DFT results

At the GGA-PBEsol level, an adsorbed Cu3 cluster on fully passivated Si(100)-(2×1) with one Si–NH2 and one Si–H bond per dimer and every NH2 on the same side of the dimer row (most stable cluster geometry obtained, surface reaction not included) (remark: the same calculation in r2SCAN+rVV10 missed its lab check; may include a change of the surface itself; an atom lies within the surface; rests on an intact structure that is metastable against reacting with the surface; the flat form may be barely stable, or a saddle) shows an E/atom above the bulk metal of 1.01 eV and an E_b/n relative to isolated gas-phase atoms (positive = bound) of 3.07 eV.

At the RPBE level, Pd_2 cluster on the bare TiN(111) surface with Ti as the outermost layer (most stable cluster geometry obtained, surface reaction not included) (remark: the same calculation in r2SCAN+rVV10 missed its lab check; the slab's magnetism may be an artefact; this method wrongly makes the bulk metal magnetic) shows an E/atom above the bulk metal of -0.95 eV.

At the r²SCAN+rVV10 level, an adsorbed cobalt cluster of 3 atoms on clean monoclinic HfO2(-111) (most stable cluster geometry obtained, surface reaction not included) (remark: this method missed its lab check; the reference is hcp Co, though this method puts fcc lower) shows an E/atom above the bulk metal of 1.91 eV.

At the r²SCAN+rVV10 level, W6 cluster on freestanding monolayer MoS2 with one in 16 top S atoms missing (most stable cluster geometry obtained, surface reaction not included) (remark: this method missed its lab check; the program warned about an electronic state) shows an E/atom above the bulk metal of 2.86 eV and an E_b/n relative to isolated gas-phase atoms (positive = bound) of 5.49 eV.